Computed values

We ran WC on WNi₂Fe (space group P4/mmm) (remark: doubtful: it includes the strain energy of another functional's geometry) and found that its E_mix (ref. Fe₃W and Ni₃W, both Pm3̄m) is -120.5 meV/atom. When W₂Ni₅Fe (space group I4/mmm) is calculated with DFT (r2SCAN) (remark: doubtful: the cell and its end members may not have kept one structure), the E_mix (ref. Fe₃W and Ni₃W, both Pm3̄m) is -23.95 meV/atom.